First-principles data

Calculations on the band of the O-H stretch of weakly hydrogen-bonded OH bonded to Si (2 modes per cell) at the reacting site before the step O-H* + Mo(NtBu)2(NMe2)2 → O-Mo(NtBu)2(NMe2)* + HNMe2 on α-cristobalite SiO2(101) with 4.9 single silanols per nm² (1.6 nm² cell) with r2SCAN+rVV10 yield an avg. bond length (stretching bonds) of 0.968 Å, an interatomic force constant along the bond axis, from the Cartesian Hessian of 47.1 eV/Å² and a H-bond contact distance between H and O of 2.30 Å.
With GGA-PBEsol, we obtain for the band of the Si-Si stretch of SiH3 bonded to Si (mixed with the motion of the slab's own bonds; one mode per cell) at the reacting site after the step SiH4(g) → SiH3* + H* (at two bonded surface atoms (bare Si and bare Si)) on H-terminated Si(110) (apart from the reaction site) (cell area 1.3 nm²) (remark: the product may have lower forms) an avg. bond length (stretching bonds) of 2.353 Å.